The reaction In(PEt3)* + 3 F* → In vacancy + InF3(PEt3)(g) at a top In atom (originally bonded to 6 F) on InF3 (01-12) (1.17 nm² surface cell) was studied in rev-vdW-DF2//r2SCAN+rVV10 (remark: not checked against measurements), where its desorption energy of the etch product equals 4.12 eV.

A Zn atom (with a share of the trapped electrons; neighbours O at 1.94, 1.99 and 1.99 Å; nearest metal In at 2.58 Å; 2.2 Å from the defect) at an O vacancy with one H 2.7 Å away (charge -1; as H on metal; the missing O was bonded to 1 In and 3 Zn; the metals nearest to the vacant site are In at 1.4 Å, Zn at 2.2 Å, Zn at 2.4 Å, Zn at 3.0 Å and In at 3.2 Å) in amorphous InGaZnO4 was studied in LAK on r2SCAN geometries (remark: such values missed their lab check; a learned potential made the glass; metals trap two of the electrons, and in HSE06 such forms are almost never as stable as charge +1; includes a lasting rearrangement of the glass), where its quadrupole coupling C_Q of ⁶⁷Zn equals 11.5 MHz and its field-gradient asymmetry η equals 0.32.

Within r2SCAN+rVV10, the reaction O-SnI3* + H2O → O-SnI2(OH)* + HI (co-reactant's ligand exchange; following O-H* + SnI4 → O-SnI3* + HI; the grafted Sn is bonded to one O and one OH of the surface) on hydroxylated rutile SnO2(110), with 4.7 terminal OH and 4.7 bridging OH per nm² (1.29 nm² supercell) (remark: sensitive to the slab's thickness; the saddle may be that of another motion) is found to have a change in the cell's outward dipole (at the transition state, from the surface before the step) of 0.04 e Å.

Within ωB97M-V/SMD//B3LYP-D4, aqueous Si–O scission in a Si(OSiH3)3-OH cluster used to model SiO2 (H2O as the attacking species, ethylenediamine as the promoter) (3 additional explicit water molecules, 1 M etchant, associative mechanism) (remark: this method missed its lab check) is found to have a Gibbs energy barrier at 25 °C (largest rise from the reactants or any minimum reached first) of 52.1 kJ/mol, a log10 of the Eyring rate per bond in s⁻¹ (25 °C, 1 mol/L of etchant) of 3.7 and a log10 of the second-order Eyring rate constant per bond in L mol⁻¹ s⁻¹ (25 °C, dilute limit) of 4.8.

A Cl atom (bonded to 2 Cu of the surface) of the adsorbed product of the step MoCl5 → MoCl4* + Cl* on bare Cu(110) (coverage 0.93 per nm²) was studied in RPBE ΔSCF on r2SCAN+rVV10 geometries (remark: its lab check passed, but had no case like this; the product may have lower forms), where its core-level Cl 2p3/2 binding energy (from the Fermi level, calibrated to one measured line) equals 198.08 eV.

Co replacing Al in w-AlN (total magnetic moment 5 μB for q = +1 and 4 μB for q = 0) was studied in r²SCAN (remark: such barriers missed their lab check, and real ones can be far lower), where its classical capture barrier from the configuration-coordinate curves (hole capture at charge 0) equals 0.00 eV and its Marcus capture barrier (hole capture at charge 0) equals 0.00 eV.

Within rev-vdW-DF2, Si2Cl6 adsorbed on Si-terminated CoSi2(111) precovered with 3.4 acac per nm² (1.49 nm² cell, acac: acetylacetonate) (remark: the surface itself rearranges; the layer rearranges into a lower form than its reference; the layer has a lower arrangement that the search missed) is found to have a longest Cl-Si bond length within the adsorbate of 2.06 Å and a Si-Si bond length within the adsorbate of 2.35 Å.

Within PBEsol at r2SCAN's lattice, the H–Si complex (H_{i}–Si_{B}) in c-BN (0 charge state, C_3v configuration) is found to have a bond length Si-H (at the defect) of 1.436 Å.